| compound | case | functional | remark | upper temperature limit of the ALD window (scanned from 50 to 400 °C) [°C] |
|---|---|---|---|---|
| thermal Rh ALD on a Rh(111) substrate (precursor: Rh(EtCp)(1,3-CHD), first co-reactant: HI, second co-reactant: H2) | doses: 10 Pa for 2 s then 100 Pa for 10 s then 100 Pa for 10 s, with 5 s purges, chd: 1,3-cyclohexadiene | a mean-field microkinetic model on rev-vdW-DF2 (worse than guessing on published processes) | this model missed its lab check; the model has no sink for the precursor's carbon, so any that stays limits growth; no sign that the precursor is stable; the precursor may go on decomposing, so the real window may end far lower; the film may be impure; by-products leave only because the model's crowding weakens their binding | 400 |
| Ru(dmpd)2/purge/N2H4/purge cycle for thermal ALD of Ru on Ru(0001) | doses: 10 Pa for 2 s then 100 Pa for 10 s, with 5 s purges, dmpd: 2,4-dimethylpentadienyl | a mean-field microkinetic model on rev-vdW-DF2 (worse than guessing on published processes) | this model missed its lab check; the model has no sink for the precursor's carbon, so any that stays limits growth; no sign that the precursor is stable; the precursor may go on decomposing, so the real window may end far lower; the film may be impure | 400 |
| thermal ALD growth of Ir on Ir(111) with the (η⁵-C5H5)Ir(CO)2 half-cycle followed by the O2 half-cycle | doses: 10 Pa for 2 s then 100 Pa for 10 s, with 5 s purges | a mean-field microkinetic model on optB88-vdW//rev-vdW-DF2 (worse than guessing on published processes) | this model missed its lab check; the precursor already loosens a ligand as it lands; the model has no sink for the precursor's carbon, so any that stays limits growth; no sign that the precursor is stable; near this end, the outcome rests on a by-product's vapour pressure, which is very unsure | 400 |